compound, space group, case, method, remark, result
AuHgS, C2/m, -, PBEsol, -, average volume per atom 23.7 Å^3/atom
zircon-type LuVO4, I41/amd, "Fe substituting for V, 1 in 6", BLYP, doubtful: it includes the strain energy of another functional's geometry, substitution energy E_sub 5.82 eV
C14 TaV₂, -, -, BEEF-vdW, -, DOS near EF (about ±0.4 eV) 1.019 states/eV per atom
InGa₂N₃, Pmn2₁, "Sn substituting for In, sublattice concentration 1/4", LDA, doubtful: it includes the strain energy of another functional's geometry, substitution energy E_sub 1.03 eV
Ti₇Co₆, R-3m, "(10-11) surface plane, 8.3-Å-thick slab", PBEsol, -, DOS near EF (about ±0.2 eV) 1.390 states/eV per atom
Co₂Ga₂Sn, P-3m1, "neutral Ga-on-Co antisite defect, vs. pure elements, 30 atoms/cell", PBEsol, -, energy of formation 0.64 eV
Ca₂MnBr₆, C2/m, -, PBEsol+SOC, -, maximum atom-resolved spin moment 4.420 μ_B; max. abs. orbital moment on a single atom 0.011 μ_B
chalcopyrite zinc tin arsenide, I-42d, "Be substituting for Zn, sublattice concentration 1/8", HSE06, doubtful: it includes the strain energy of another functional's geometry, substitution energy E_sub 0.18 eV
Mg2TiSiN4, Pmn21, "P substituting for N (site 1 of 3), 1 in 16", HSE06, -, substitution energy E_sub 3.33 eV
Sc5HfN4, -, "(100) film, about 13 Å thick (on the ordered crystal's own axes), with Bi for the outermost Sc", r²SCAN, -, calculated band gap Eg 0.00 eV
Cs₃VO₂S₂, Imm2, -, HSE06, -, "calculated direct gap Eg,dir 3.443 eV"
CuIn, I4/m, "(100) surface, 14.1 Å film", PBEsol, -, DOS near EF (about ±0.2 eV) 0.369 states/eV per atom
VIr2, I41/amd, "(001) surface, 11.5 Å film", v2-sregTM, -, magnetic moment per atom 0.11 μB per atom
Zr₄C₂SbS, P-6m2, "(11-20) surface plane, 6.8-Å-thick slab", r²SCAN, -, average nearest-neighbor distance 2.356 Å; geometric slab thickness excluding atomic radii 5.793 Å; shortest interatomic distance 2.188 Å
Cu₃SbTe₄, I-42m, "neutral Cu-on-Sb antisite defect, 40-atom supercell", r²SCAN+SOC, -, DOS near EF (about ±0.4 eV) 0.432 states/eV per atom
Mg2C, Fm-3m, "Sn substituting for Mg, 1 in 32", DSH, -, calculated width of the largest electronic gap close to EF 1.203 eV; calculated energy gap between occupied and unoccupied states 0.000 eV
Cu2CdGeSe4, Pmn21, "(110) surface, 10.4 Å film", SOGGA, -, electron affinity 4.06 eV
NbWO₅, P4/nmm, -, MS0, -, average volume per atom 14.3 Å^3/atom
ZrRhCuSi₂, I-4m2, -, PET-MAD-S 1.6 (machine-learned potential), -, K0 172 GPa
PdNi₅, P-6m2, -, vdW-DF-C09, -, DOS near EF (about ±0.2 eV) 2.033 states/eV per atom; spin polarization near the Fermi level -81.55 %; maximum atom-resolved spin moment 0.686 μ_B
Ni₅O₈, R-3m, -, HSE06, -, maximum atom-resolved spin moment 1.773 μ_B
ordered MoSe₀.₅Te₁.₅, P2/m, "atomically thin sheet, 2 ML", r²SCAN+rVV10, -, me* 0.67 m₀
Sc2As, P4/nmm, "(001) surface, 7.4 Å film", vdW-DF-cx, -, WF 2.68 eV
ordered Sn₀.₅Ge₀.₅Sc₂Te₄, C222, -, optB88-vdW, -, mixing energy relative to GeSc₂Te₄ and SnSc₂Te₄ in the I-4m2 structure -1.678 meV atom⁻¹
BaPdO3, P63mc, -, SevenNet-l3i5 (machine-learned potential), -, ΔHf -1.40 eV/atom
LaNi₂Al₅, Immm, "(010) surface plane, 17.5-Å-thick slab", SG4, -, DOS near EF (about ±0.2 eV) 0.422 states/eV per atom
YHf₅N₆, C2/m, "(010) surface plane, 9.6-Å-thick slab", vdW-DF-cx, -, DOS near EF (about ±0.2 eV) 0.429 states/eV per atom
Sn₂AsTe, P-3m1, "neutral Sn vacancy (next to 6 As), 36-atom supercell", r²SCAN, -, DOS near EF (about ±0.4 eV) 0.421 states/eV per atom
Ruddlesden–Popper Sr₄Ti₃O₁₀, -, "Y substituting for Sr (9-fold site), x_Y = 25%", optB86b-vdW, doubtful, total spin magnetic moment of the cell 0.283 μ_B; maximum atom-resolved spin moment 0.129 μ_B
Sr2MgPd4Sb3, P-4m2, -, LDA, -, DOS near EF (about ±0.4 eV) 0.429 states/eV per atom
Sr2Au6Ga3, R-3c, "Al substituting for Ga, 1 in 12", r²SCAN, -, cell length a 8.499 Å; c lattice constant 21.84 Å; average distance from the dopant site to its 8 nearest neighbors 2.689 Å; change in average atomic volume -0.064 %
Ba₂Mg₃Ag, R-3m, -, TASK, -, DOS near EF (about ±0.4 eV) 0.735 states/eV per atom